First-principles data

tetragonal NaCuC₂ (P4/mmm, #123), (110) surface plane, 15.8 Å film | HISS (remark: doubtful: it includes the strain energy of another functional's geometry) | surface formation energy: 0.18 J/m^2
Ba2In2O5 (C2/m), (001) surface, 5.9 Å film | HISS (remark: doubtful: it includes the strain energy of another functional's geometry) | surface formation energy: 1.25 J/m^2